formula; symmetry; system; method; remark; result; expt.
α-cristobalite GeO2; P41212; -; MS1; -; "calculated max. energy gap near E_F 4.055 eV; calculated energy gap between occupied and unoccupied states 4.055 eV"; GeO2 (rutile, P42/mnm): band gap 4.68 eV
Br2Cl2Cs2Pt; Pmm2; -; r²SCAN; -; "calculated max. energy gap near E_F 2.184 eV; calculated energy gap between occupied and unoccupied states 2.184 eV"; -
BiCa4ITe2; I4/mmm; Si incorporated on the Bi sublattice, on 1 of 4 sublattice sites; HSE; doubtful; "calculated max. energy gap near E_F 0.713 eV; calculated energy gap between occupied and unoccupied states 0.609 eV"; -
BaO2; Immm; -; LDA; -; calculated E_gap 1.82 eV; -
ordered InP0.5As0.5; P-6m2; (11-20) surface plane, 9.7-Å-thick slab; r²SCAN; -; work function φ 5.25 eV; -
Ir2Sn3; C2/c; -; r²SCAN; -; "cell length a 11.91 Å; b-axis lattice constant 6.098 Å; cell parameter along the c axis 7.202 Å; density 11.30 g/cm^3; mean nearest-neighbour (NN) spacing 2.613 Å; lattice angle β of the conventional cell 123.7 deg"; -
Hf3Te; I-4; -; LAK; -; density of states within about 0.4 eV of the Fermi energy 0.564 states/eV per atom; -
BBaNaO3; C2/m; -; GGA-PBEsol; -; bulk elastic modulus 71 GPa; -
Li2MgSSiTe3; Cm; -; PET-OMAD-S+D3(BJ) (machine-learned potential); -; "polycrystalline shear modulus in the Voigt-Reuss-Hill approximation 10.99 GPa; Hill-averaged Young's modulus 29.90 GPa; highest Γ-point phonon frequency of the simulation cell 477.6 cm⁻¹; ν_VRH 0.360; longitudinal wave speed c_L in a polycrystal 3.577 km/s; polycrystalline transverse sound velocity 1.671 km/s"; -
BaN2Ti; P4/nmm; neutral H in an interstitial position, 32-atom simulation cell; HSE; doubtful; "total magnetic moment per cell 0.000 μ_B; highest spin moment of any atom 0.000 μ_B"; -
Ge11Sn; Pmm2; neutral Sn on the Ge site (site 5 of 7), Ge-rich case, periodic cell with 24 atoms; PET-MAD-S 1.6 (machine-learned potential); -; defect formation energy -0.06 eV; -
damiaoite (In2Pt); -; Sn incorporated on the Pt sublattice, 25% Sn-doped; LDA; -; density of states within about 0.4 eV of the Fermi energy 0.311 states/eV per atom; -
In3Al3PAs5; P1; Sn substituting for P, 1 in 4; r²SCAN; -; energy of substitution 2.21 eV; -
HfSSe3Zr; P3m1; Sb incorporated on the S sublattice (next to 3 Zr), on 1 of 6 sublattice sites; MS-B86bl; -; calculated energy gap between occupied and unoccupied states 0.000 eV; -
calcium iridate (CaIrO3); -; (001)-oriented slab, thickness ≈ 10 Å, Se substituted for the outermost O; r²SCAN; -; "density of states within about 0.2 eV of the Fermi energy 0.231 states/eV per atom; spin polarisation near the Fermi level -64.86 %; highest spin moment of any atom 0.452 μ_B"; -
Ni2MnFe; C2; -; HSE; -; magnetic moment per atom 2.06 μ_B/atom; -